[HSE06 on r²SCAN geometries] underdense amorphous InGaZnO4 of density 5.24 g/cm³, In atom (neighbours O at 2.08, 2.09, 2.10, 2.16 and 2.34 Å; nearest metal Ga at 2.99 Å; 2.96 Å from the defect) at an O vacancy holding two H (charge +1; as two H on metals; the missing O was bonded to 2 Ga and 2 Zn; nearest metals Ga at 1.8 Å, Zn at 2.1 Å, Ga at 2.7 Å, Zn at 3.0 Å and Zn at 3.6 Å) (remark: a learned potential made the glass; the structure isn't a minimum in HSE06; this form is never the stable one in HSE06): s-channel spin population in the atom's projector augmented-wave sphere = -0.002 electrons, p-projected spin density integrated over the atomic PAW sphere = -0.002 electrons, d component of the site-projected spin magnetisation (PAW sphere) = 0.000 electrons